Within r2SCAN meta-GGA, N diffusion along the Σ19 (116)[1-10] symmetric tilt grain boundary in bcc Mo (remark: this method missed its lab check) is found to have an activation energy including any defect formation (along [1-10]) of 0.79 eV, an activation energy including any defect formation (along [33-1]) of 2.50 eV, an activation energy in the easiest direction minus the bulk's of 0.00 eV and an activation energy in the easiest direction minus the bulk's, plus the segregation energy of -2.08 eV. Within r2SCAN meta-GGA, Au diffusion in bulk Rh (remark: this method missed its lab check) is found to have an activation energy including any defect formation of 3.44 eV. Within r2SCAN meta-GGA, diffusion of Si along the boundary of a Σ7 (321)[-111] symmetric tilt bicrystal of fcc Ir (remark: this method missed its lab check) is found to have an activation energy including any defect formation (along [-111]) of 2.39 eV, an activation energy including any defect formation (along [1-45]) of 2.51 eV, an activation energy in the easiest direction minus the bulk's of -0.83 eV and an activation energy in the easiest direction minus the bulk's, plus the segregation energy of -1.74 eV. Within RPBE, diffusion of fluorine along the Σ3 (111)[1-10] symmetrical tilt grain boundary in face-centered cubic copper (remark: the same calculation in r2SCAN missed its lab check) is found to have an activation energy including any defect formation (along [1-10]) of 1.02 eV, an activation energy including any defect formation (along [11-2]) of 1.02 eV, an activation energy in the easiest direction minus the bulk's of -0.02 eV and an activation energy in the easiest direction minus the bulk's, plus the segregation energy of -0.02 eV.